Calculated properties

- F⁻-induced Si-Ge bond rupture with NH$_{4}$⁺ present in the SiH$_{3}$-GeH$_{3}$ cluster model of SiGe in aqueous media, 3 further explicit waters, etchant at 1 mol/L, its parts already together, associative path: PBE0-D3(BJ)/SMD//B3LYP-D4 (remark: this method missed its lab check; no saddle was found, so a constrained structure stands in for it) relative free energy of TS2 at 25 °C (Si-Ge cleavage, separated reactants taken as zero) 73.6 kJ/mol, free energy of the Si–O bond-forming transition state TS3 relative to the isolated reactants at 25 °C 78.6 kJ/mol
- defect complex of an oxygen vacancy and an added hydrogen atom near the a-SiO$_{2}$/a-InGaZnO$_{4}$ heterointerface, 5.6 Å into the amorphous SiO2 from interface 2: r2SCAN meta-GGA (remark: one site in one model; not checked against measurements) E$_{b}$(H) at constant q = +1 (vs. free H atom, E$_{b}$ > 0 means bound) 3.97 eV, E$_{b}$(H) at constant q = 0 (vs. free H atom, E$_{b}$ > 0 means bound) 1.04 eV, hydrogen binding energy (positive when bound, relative to the free atom) for E$_{F}$ at the bottom of the conduction band of amorphous InGaZnO$_{4}$ 2.38 eV
- half-monolayer O on Mo(110), (2×1) structure with O in threefold-coordinated hollow sites, one impact of a neutral 50 eV Ar atom, incident along the normal, aimed at a point 0.1 Å from the highest Mo atom, on a line that passes 1.77 Å from O 1.1 Å above the top and 1.78 Å from O 1.1 Å above the top, slab at 0 K, depths below the host's highest atom, negative above it: r²SCAN molecular dynamics (remark: one trajectory, not a mean) total kinetic energy of the slab atoms after 27.6 fs 30.65 eV, total kinetic energy of the slab atoms after 35.9 fs 26.51 eV, total kinetic energy of the slab atoms after 43.8 fs 20.38 eV, total kinetic energy of the slab atoms after 51.6 fs 21.77 eV, total kinetic energy of the slab atoms after 67.3 fs 18.24 eV, total kinetic energy of the slab atoms after 75.1 fs 15.96 eV
- perovskite CaTiO3 with 2 Sr for Ca and 2 Hf for Ti in 8 formula units, one quasi-random cell, stress-free, space group Cc: r²SCAN+rVV10 (remark: not checked against measurements) effective coordination number (ECoN) of Ca 7.3, greatest distance of any Ca atom from its ideal site 0.47 Å, average Ti bond length 1.940 Å, shortest Ti bond length 1.818 Å, effective coordination number (ECoN) of Ti 5.5, greatest distance of any Ti atom from its ideal site 0.18 Å
- amorphous SiO$_{2}$ with 4.1 OH groups/nm², Ge atom (in GeH2; bonded to 2 H, and to 2 O of the surface) of the adsorbed product of the step O-H* + O-GeH3* → (O)2GeH2* + H2 (earlier: Ge2H6 binds at O-H and loses GeH3 as GeH4; GeH3 = germyl), coverage 0.69 per nm²: HSE06 ΔSCF on r²SCAN+rVV10 geometries (remark: not checked against measurements; one small patch, and a learned potential made the glass; the surface is metastable, as it has a lower form; a 3p hole stands in for the 3d one; the product may have lower forms) Ge 3d5/2 core-level shift (CLS) from the line of Ge with bonds to 3 H and to Ge in gas-phase Ge$_{2}$H$_{6}$ 1.52 eV
- amorphous In-Ga-Zn oxide (In:Ga:Zn = 10:1:1), In atom (bonded to 5 O; to 6 O without the defect; 3.01 Å from the defect) at interstitial H (charge -1; as a hydroxyl; nearest metals In at 2.5 Å, In at 2.6 Å, In at 2.7 Å, In at 2.7 Å and In at 3.0 Å): LAK on r²SCAN geometries (remark: such values missed their lab check, which had only other elements; a learned potential made the glass; it may ionize in a larger cell; metals trap two of the electrons, and in HSE06 such forms are almost never as stable as charge +1; includes a lasting rearrangement of the glass) indium-115 quadrupolar coupling C_Q -85 MHz
- Al(N(CH$_{3}$)$_{2}$)3* → Al(N(CH$_{3}$)$_{2}$)2* + N(CH$_{3}$)$_{2}$* step on Al$_{3}$Sc(111) with mixed Al/Sc termination and a preadsorbed Cl layer of 6.9 atoms nm⁻², 2.03 nm² cell: harmonic transition-state theory on optB88-vdW//rev-vdW-DF2 (remark: the same calculation in rev-vdW-DF2 missed its lab check on clean surfaces' barriers; may be too fast, as any rise to the separated fragments isn't counted) common logarithm of the reaction probability per surface collision from the gas phase at 300 °C, layer blocking not included -0.6
- bare (10-10) surface of GaN, ordered monolayer of the carboxylic acid C7H6O2 (R-COOH → RCOO* + H*, R = phenyl, H* on a surface anion), 3.04 molecules per nm², 1 per cell: rev-vdW-DF2 (remark: this kind of calculation missed its lab check) SAM thickness (uncoated surface's top atom to molecules' top atom, H atoms excluded) 5.1 Å
- amorphous Ga-Zn oxide (Ga:Zn = 1:5), Zn atom (bonded to 4 O; 3.31 Å from the defect) at interstitial H (charge -1; as H on metal; nearest metals Zn at 1.6 Å, Ga at 2.6 Å, Zn at 2.7 Å, Zn at 3.0 Å and Ga at 3.0 Å): r2SCAN meta-GGA (remark: such values missed their lab check; a learned potential made the glass; usually not the lowest form at this charge; includes a lasting rearrangement of the glass) ⁶⁷Zn quadrupole coupling C_Q (eQV_zz/h) 16.0 MHz, quadrupolar asymmetry parameter η$_{Q}$ 0.24
- Al$_{3}$Hf (space group I4/mmm), 0.2 at.% excess Al, D022 structure: r²SCAN + transition-state theory with r²SCAN vibrations (remark: this method missed its lab check on diffusion in compounds; a lower path may exist) E$_{a}$(D$_{f}$.u., ⊥ c, 300 °C) for net transport of whole formula units, non-tracer 3.36 eV, log10[D$_{f}$.u. (cm² s⁻¹)] for net mass transport, not tracer diffusion, at 100 °C, ⊥ c -47.5, log10[D$_{f}$.u. (cm² s⁻¹)] for net mass transport, not tracer diffusion, at 300 °C, ⊥ c -31.8, log10[D$_{f}$.u. (cm² s⁻¹)] for net mass transport, not tracer diffusion, at 400 °C, ⊥ c -27.4, D$_{0}$ for net transport of whole formula units (not tracer), ⟂ c 0.005 cm²/s, diffusional activation volume, net transport of stoichiometric formula units rather than tracer, in-plane (basal) 0.81 atomic volumes
- PtAl (space group P2$_{1}$3), N interstitial defect adjacent to an Al vacancy: DFT (PBEsol) (remark: not checked against measurements; a lower pair with a displaced host atom isn't counted; only metastable, as the same atoms are lower as a pair) relative formation energy of N (most stable site = 0) under extreme Pt-rich conditions, at which a native defect forms at no energy cost 0.60 eV, relative formation energy of N (most stable site = 0) under extreme Al-rich conditions, at which a native defect forms at no energy cost 3.46 eV, relative formation energy of N (most stable site = 0) at chemical potentials midway between the two limits 1.56 eV
- iridium (space group Fm-3m), [1-10] step on the (110) surface, unreconstructed, one layer high, from the vicinal (7 7 -1) surface with terraces 13.4 Å wide: DFT (PBEsol) (remark: rough, as it depends on the slab's thickness; such dipoles came out smaller than the few measured ones) step-induced dipole moment μ per edge repeat (μ > 0 lowers the work function) -0.055 D
- (001) SnF$_{4}$ surface, reaction Sn* + 4 F* + 2 C2H6(g) → Sn vacancy + SnF2(C2H5)2(g) + 2 HF(g) at a top Sn atom (originally bonded to 6 F), 1.65 nm² cell: ωB97M-V//r²SCAN+rVV10 (remark: r2SCAN+rVV10 missed its lab check on which materials etch) net reaction energy per atom removed 5.22 eV
- reaction Ru(Me-amd)2(CO)2(g) + 6 AlH3(N(CH3)3)(g) → RuAl6(s) + 6 N(CH3)3(g) + 4 HCN(g) + 2 CO(g) + 8 H2(g) + 4 CH4(g), Me-amd: N,N'-dimethylacetamidinate: CCSD(T) with measured sublimation enthalpies and rev-vdW-DF2's formation energy of the solid ΔH_298K for the reaction 1.19 eV
- F-doped 2H-MoS$_{2}$ (P63/mmc) with 1% of S sites substituted (3.7×10²⁰ cm⁻³), bulk layered crystal, periodic array of neutral dopants, at the undoped r2SCAN+rVV10 lattice, site symmetry m, no spin-orbit coupling: r²SCAN on r²SCAN+rVV10 geometries (remark: not checked against measurements; another form is close in energy, and other methods may prefer it) doping-induced shift of the lowest sublevel of the split conduction band edge (majority spin) -0.019 eV, spectral weight of the lowest sublevel of the split conduction band edge (majority spin) 72 %, shift ΔE of the second-lowest CBM-derived majority-spin level upon doping 0.031 eV, share of spectral weight in the second-lowest sublevel of the split CBM, majority spin 16 %
- third transition state in the aqueous cleavage of the Si-Si bond of SiH(OH)-SiH2 in the ring SiH(OH)(SiH2)4 (a cluster model of amorphous silicon) by OH⁻, 3 further explicit waters, etchant at 1 mol/L, associative path; at this point: H transfer: ωB97M-V/SMD//B3LYP-D4 IAO partial charge of the central Si 1.23 e, charge of the departing Si atom in the intrinsic atomic orbital basis -0.09 e
- NbAs (space group I41md), free-standing 1.81 nm thick (112) film, 16 atomic layers, unlike faces with the top one Nb-terminated: PBEsol on rescaled r²SCAN geometries (remark: not checked against measurements) energy per atom relative to the bulk crystal at 0 K 0.247 eV/atom, energy relative to bulk, normalised to the nominal surface area (T = 0 K) 2.05 J/m2
- amorphous In-Ga-Zn-O (In:Ga:Zn = 1:3:2), O atom (bonded to 1 In, 1 Ga and 2 Zn at 1.90 to 2.15 Å), defect-free, quenched sample 6: HSE06 on r²SCAN geometries (remark: such values missed their lab check; a learned potential made the glass) C_Q (e²qQ/h) of ¹⁷O 3.41 MHz
- 4H-carborundum, P substitutional on Si adjacent to a C vacancy, on the hexagonal site of Si and the quasi-cubic site of C, net spin 1 μB at charge 0 and 0 μB at charge -1: HISS mass-weighted structural difference ΔQ = (Σ m$_{i}$ ΔR_i²)^½ between charge states 0 and -1 2.40 amu^½ Å, maximum ionic displacement between the 0 and -1 charge states 0.33 Å
- gaseous P(vinyl)2, name: divinylphosphorus: G0W0@ωB97X-D3(BJ)//ωB97X-D3(BJ) (remark: not checked against measurements) E$_{B}$ of occupied level 1 (numbered from the HOMO, degenerate levels grouped) 7.6 eV, E$_{B}$ of occupied level 2 (numbered from the HOMO, degenerate levels grouped) 9.9 eV, E$_{B}$ of occupied level 3 (numbered from the HOMO, degenerate levels grouped) 10.1 eV, E$_{B}$ of occupied level 4 (numbered from the HOMO, degenerate levels grouped) 10.2 eV, E$_{B}$ of occupied level 5 (numbered from the HOMO, degenerate levels grouped) 10.7 eV, E$_{B}$ of occupied level 6 (numbered from the HOMO, degenerate levels grouped) 11.2 eV
- non-crystalline In-Ga oxide of metal composition In:Ga = 2:1, In atom (with a share of the trapped electrons; neighbours O at 2.16, 2.18, 2.25, 2.39 and 2.46 Å; nearest metal In at 2.81 Å; 3.01 Å from the defect) at interstitial H (charge -1; as a hydroxyl; nearest metals Ga at 2.4 Å, In at 2.5 Å, In at 2.6 Å, In at 2.6 Å and In at 2.9 Å): r²SCAN ΔSCF (remark: not checked against measurements; a learned potential made the glass; it may ionize in a larger cell; metals trap two of the electrons, and in HSE06 such forms are almost never as stable as charge +1; without the cell's charged background, about 0.2 eV higher per unit of positive charge) ΔBE(In 3d) relative to the In mean in the defect-free film -0.34 eV
- Ag-doped polar orthorhombic Hf$_{0.5}$Zr$_{0.5}$O$_{2}$ (Pca2₁) with Ag on 6.25% of cation sites and charge-compensating vacancies on 4.69% of O sites, stress-free, one quasi-random Hf15Zr15Ag2O61 cell: r2SCAN meta-GGA (remark: not checked against measurements) B$_{VRH}$ 192 GPa, G$_{VRH}$ 83 GPa
- AlN with dual cation substitution by Ca (4.17%) and Ge (4.17%) in the layered-hexagonal (h-BN-type) phase, layers held planar, stress-free, one quasi-random Al44Ca2Ge2N48 cell: r²SCAN+rVV10 cell volume normalized per cation site 19.95 Å^3, unit-cell c/a ratio 1.262
- non-crystalline In-Ga oxide of metal composition In:Ga = 1:5, O atom (bonded to 1 In and 2 Ga; 3.66 Å from the defect) at interstitial H (charge -1; as a hydroxyl; nearest metals Ga at 2.3 Å, Ga at 2.5 Å, Ga at 2.6 Å, Ga at 2.7 Å and Ga at 2.9 Å): LAK on r²SCAN geometries (remark: such values missed their lab check; a learned potential made the glass; metals trap two of the electrons, and in HSE06 such forms are almost never as stable as charge +1; includes a lasting rearrangement of the glass) C_Q (e²qQ/h) of ¹⁷O 4.79 MHz